Calculated properties

r2SCAN gives VCo7 [P-6m2, #187] a V magnetic moment of -1.57 μ_B.
r2SCAN gives Sc2Rh2Au [P4/mbm, #127] a calculated Eg^SOC of 0.00 eV.
r2SCAN gives Hf2Fe3Ir [P63/mmc, #194] an intraband plasma frequency of 3.05 eV, a root-mean-square Fermi velocity of 3.32 ×10⁵ m/s, a figure of merit ρ0λ of 18.4 ×10⁻¹⁶ Ω m², a min. plasma freq. of 3.02 eV, a highest plasma frequency ωp in any direction of 3.06 eV and a ρλ along the most favorable axis of 16.7 ×10⁻¹⁶ Ω m².
r²SCAN+rVV10 shifted to the HSE06 gap predicts that YMgScSe4 [Imma] has a refractive index at 589 nm for light polarized along a of 2.72, a refractive index n along [010] at λ = 589 nm of 2.67 and a n (E ∥ c, λ = 589 nm) of 2.70.
r²SCAN+U gives LiGd2MoO6 [C2/m, #12] an average atomic basin volume of lithium from Bader analysis of 2.9 Å3, an average atomic basin volume of gadolinium from Bader analysis of 14.8 Å3, an average atomic basin volume of molybdenum from Bader analysis of 9.1 Å3 and an average atomic basin volume of oxygen from Bader analysis of 12.9 Å3.
r²SCAN+rVV10 predicts that C10H14N3NaO5S [P-1, #2] has a shortest O–H distance of 0.97 Å, a shortest N–H distance of 1.01 Å, a shortest C–H distance of 1.08 Å, a shortest C–O distance of 1.25 Å, a shortest C–N distance of 1.29 Å and a smallest carbon–carbon separation d_min of 1.38 Å.
r²SCAN+rVV10 gives SnSbAs [Imm2, #44] an average volume per atom of 26.3 Å^3/atom.
r²SCAN+rVV10 shifted to the HSE06 gap predicts that LiTlBr4 [I-4, #82] has a photon energy hν at the 1 per micron onset of direct absorption of 2.84 eV, a calculated offset of the absorption onset above the band gap of 0.01 eV, a photon energy hν at the 10 per micron onset of direct absorption of 3.23 eV, an α_direct at λ = 589 nm of 0.00 per μm and an ideal solar conversion efficiency of a 0.5 micron thick PV cell without phonon-assisted absorption of 6.5 %.